DFT results

According to r²SCAN, PrGa6 (P4/nbm) has an average partial charge on praseodymium by Bader partitioning of 1.38 e and an average partial charge on gallium by Bader partitioning of -0.23 e.
According to r²SCAN, intermetallic Ca5Ga2Al (#140) has a net magnetic moment μ of 0.01 μB per atom.
At the r²SCAN level, intermetallic ScAg3 (#59) shows a Vzz(Sc) of -0.67 ×10²¹ V/m², a scandium electric field gradient (EFG) asymmetry parameter of 0.94, a Sc quadrupolar coupling constant CQ (absolute value) of 3.59 MHz and a highest pure quadrupole resonance frequency of scandium of 0.696 MHz.
At the r²SCAN level, intermetallic La2Au3Al6 (#189) shows a distance between the nearest gold and aluminum atoms of 2.55 angstrom and a distance between the nearest lanthanum and gold atoms of 3.30 angstrom.
At the r²SCAN level, ZnTiO3 (zinc metatitanate) (#2) shows a distance between the nearest titanium and oxygen atoms of 1.76 angstrom and a distance between the nearest zinc and oxygen atoms of 1.91 angstrom.
According to r²SCAN, intermetallic Au2PbBi (#38) has a ΔHf of -0.05 eV/atom.
At the r2SCAN shifted to the HSE06 gap level, shandite Co3InSnS2 shows a long-wavelength refractive index of 5.17, an optical dielectric constant of 26.7, a n(589 nm) of 3.29, a zero-frequency electronic birefringence Δn(0) of 1.493, a refractive-index anisotropy at 589 nm of 0.212 and a direct-transition absorption onset at α = 1 × 10⁴ cm⁻¹ of 0.84 eV.
At the r2SCAN+rVV10 level, ScTeS (Cmcm) shows a 3d-projected local density of states at the Fermi level per eV per scandium atom of 0.43, a 5s-projected local density of states at the Fermi level per eV per tellurium atom of 0.029, a 5p-projected local density of states at the Fermi level per eV per tellurium atom of 0.25 and a 3p-projected local density of states at the Fermi level per eV per sulfur atom of 0.035.
According to r²SCAN, intermetallic ScZrPtCu (#216) has an elastic constant C11 of 181 GPa, an elastic constant C12 of 115 GPa and an elastic constant C44 of 36.5 GPa.
According to r2SCAN+rVV10, CuAt (#87) has an energy separation between the two highest valence bands of 0.06 eV.
According to r2SCAN shifted to the HSE06 gap, LiBa4Np3O12 (lithium barium neptunium oxide) (#229) has a direct-transition absorption onset at α = 10 × 10⁴ cm⁻¹ of 3.25 eV, an optical absorption coefficient for vertical transitions at a wavelength of 589 nm of 0.00 per μm and a theoretical maximum power conversion efficiency of a 0.5 μm thick solar cell from direct absorption of 3.9 %.
At the r2SCAN+U level, Ra2Cu(PO4)2 (C2/m) shows a distance between the nearest phosphorus and oxygen atoms of 1.52 angstrom, a distance between the nearest copper and oxygen atoms of 1.95 angstrom and a distance between the nearest radium and oxygen atoms of 2.71 angstrom.
According to HSE, Ra2PuS6 (radium plutonium sulfide) (#137) has a calculated energy gap of 1.55 eV.
At the r2SCAN+rVV10 level, intermetallic Na2AuBi (#63) shows an average partial charge on sodium by Bader partitioning of 0.81 e, an average partial charge on gold by Bader partitioning of -0.70 e and an average partial charge on bismuth by Bader partitioning of -0.91 e.
At the r²SCAN level, Cr2MnGeN (I4/mcm) shows an elastic constant C11 of 261 GPa, an elastic constant C12 of 5.4 GPa, an elastic constant C13 of 73.0 GPa, an elastic constant C33 of 273 GPa, an elastic constant C44 of 44.0 GPa and an elastic constant C66 of 73.1 GPa.
At the r²SCAN level, Ca2OTe (P4/nmm) shows an elastic constant C11 of 86.6 GPa, an elastic constant C12 of 82.2 GPa, an elastic constant C13 of 19.4 GPa, an elastic constant C33 of 102 GPa, an elastic constant C44 of 21.4 GPa and an elastic constant C66 of 63.9 GPa.
At the r²SCAN level, beta-platinum(II) iodide shows a r²SCAN bandgap excluding SOC of 1.31 eV.
At the r2SCAN+rVV10 level, PbGe3Br8 (#166) shows an energy separation between the two highest valence bands of 0.02 eV.
At the r2SCAN+rVV10 level, La6GeAs2S3 (C2/m) shows a distance between the nearest lanthanum and germanium atoms of 3.01 angstrom, a distance between the nearest lanthanum and sulfur atoms of 3.01 angstrom and a distance between the nearest lanthanum and arsenic atoms of 3.02 angstrom.
According to r2SCAN + spin-orbit coupling, Cs2LiRhH6 (P-3m1) has a VB spin splitting of 0.00 meV, a linear-in-k valence-band spin-splitting parameter of 0.00 eV Å, a magnitude of the conduction-band spin splitting of 0.00 meV and a k-linear conduction-band spin-splitting coefficient of 0.00 eV Å.
According to r²SCAN, LaMnIrSi2 (I-4m2) has a volume dependence of the magnetic moment, ∂ln m/∂ln V of 0.77 and a K of 128 GPa.
According to r²SCAN, Rb2YbNb2O7 (rubidium ytterbium niobium oxide) (#139) has a 400–700 nm absorption cross section per volume of a sphere in water in the small-particle limit of 1.7 μm²/μm³ and a 700–1350 nm absorption cross section per volume of a sphere in water in the small-particle limit of 4.4 μm²/μm³.
In the lab, Sr3P2 (phase not stated) shows a density of 2.68 g/cm³. According to r2SCAN+rVV10, Sr3P2 (strontium phosphide) (#122) has a distance to the convex hull of 0.0 meV/atom, an E_coh per atom of 3.86 eV/atom and a theoretical density of 3.59 g/cm^3.
According to r²SCAN, YSiBO5 (#152) has a rate of change of the band gap with pressure of 33.9 meV/GPa, a calculated band-gap deformation potential dE_g/d ln V of -5.39 eV, a calculated direct band gap deformation potential ∂Eg,dir/∂ln V of -5.39 eV and a K of 159 GPa.